DFT results

ordered Al₀.₅In₀.₅Sb in P4̄m2, #115 was studied in HSEsol (remark: doubtful: it includes the strain energy of another functional's geometry), where its E_mix (ref. InSb and AlSb, both F4̄3m) equals 5.770 meV atom⁻¹.